{"compound": "a free-standing (101) film of 5 cation layers cut from non-polar orthorhombic (Pbcn) Hf0.5Zr0.5O2", "system": "indexed on a 4.9 × 5.7 × 5.2 Å cell, Hf and Zr in alternate planes, bare", "method": "PBEsol on r2SCAN+rVV10 geometries", "remark": "not checked against measurements", "energy of the parent bulk crystal relative to the bulk monoclinic (P21/c) phase [meV per cation]": 146.2}
{"compound": "substrate-free ZrO2 film with a thickness of 8 cation layers, cut parallel to the (011) plane of the polar Pca21 crystal", "system": "polar axis c, bare, faces named by its polarization as cut", "method": "HSE06 on r2SCAN+rVV10 geometries", "remark": "not checked against measurements", "energy of the parent bulk crystal relative to the bulk monoclinic (P21/c) phase [meV per cation]": 62.7}
{"compound": "a free-standing (112) film of 8 cation layers cut from tetragonal (P42/nmc) HfO2", "system": "indexed on a 3.6 × 3.6 × 5.2 Å cell, with 1 HCl taken up on each face per 36 Å² cell", "method": "PBEsol on r2SCAN+rVV10 geometries", "remark": "not checked against measurements", "energy of the parent bulk crystal relative to the bulk monoclinic (P21/c) phase [meV per cation]": 134.8}